{"compound": "threefold vacancy beside Ti and Sr in HfO2 at Δμ(O) = −4.5 eV", "method": "VASP (HSE06 single points, Freysoldt)", "U_eff [eV]": 0.988, "Eb [eV]": 2.96}